Computed values

Task: estimate the OFR2 result for CrW3 [Immm].
Answer: density of states within about 0.4 eV of the Fermi level 0.560 states/eV per atom

Task: estimate the r²SCAN+D3(BJ) result for ZrTaNbMoS8 [Pm] (2 + 2 superlattice).
Answer: density of states within about 0.4 eV of the Fermi level 0.504 states/eV per atom and largest spin moment on one atom 0.000 μB

Task: estimate the PBEsol result for LaRhPdSbAs [P4/nmm].
Answer: density of states within about 0.4 eV of the Fermi level 0.446 states/eV per atom

Task: estimate the LDA result for Sc4Te2SeS [R3m] (1/1 superlattice).
Answer: density of states within about 0.4 eV of the Fermi level 0.448 states/eV per atom